Calculated properties

1. monoclinic InGaZnO4 (IGZO) in P2/m, F-Li pair (F(i)–Li(Zn)), Ga and Zn ordered in rows, charge -1, spin 1/2, about C1 symmetry, nucleus: Zn with 5 O at 1.97 to 2.12 Å, 2.12 Å from the atom with the most spin: DD-PBE0 on HSE06 geometries (remark: the isotropic part lacks core polarization) ⁶⁷Zn Fermi contact parameter a -20.0 MHz, axial component (A∥ − A_iso)/2 of the ⁶⁷Zn hyperfine tensor 1.14 MHz
2. wurtzite gallium(III) nitride in P63mc, Zn-Ca pair (Zn(Ga)–Ca(Ga)), charge -1, spin 1/2, about Cs symmetry, nucleus: Zn with 4 N at 2.00 to 2.03 Å, part of the defect, 2.03 Å from the atom with the most spin: PBEsol on HSE06 geometries (remark: the isotropic part lacks core polarization) ⁶⁷Zn Fermi contact parameter a -18.2 MHz, axial component (A∥ − A_iso)/2 of the ⁶⁷Zn hyperfine tensor 3.51 MHz
3. zincite (zinc(II) oxide), Li-Cu pair (Li(Zn)–Cu(Zn)), charge 0, spin 1, about Cs symmetry, nucleus: Zn with 4 O at 1.96 to 1.97 Å, 3.21 Å from the atom with the most spin, mean of 2 alike: hybrid DFT (HSE06) (remark: the isotropic part lacks core polarization) ⁶⁷Zn Fermi contact parameter a -4.48 MHz, axial component (A∥ − A_iso)/2 of the ⁶⁷Zn hyperfine tensor -0.44 MHz
4. alpha-aluminum oxide in R-3c, Zn-Mg pair (Zn(Al)–Mg(Al)), charge 0, spin 1, about C1 symmetry, nucleus: Zn with 6 O at 1.92 to 2.24 Å, part of the defect, 2.24 Å from the atom with the most spin: hybrid DFT (HSE06) (remark: the isotropic part lacks core polarization) ⁶⁷Zn Fermi contact parameter a -55.1 MHz, axial component (A∥ − A_iso)/2 of the ⁶⁷Zn hyperfine tensor -5.34 MHz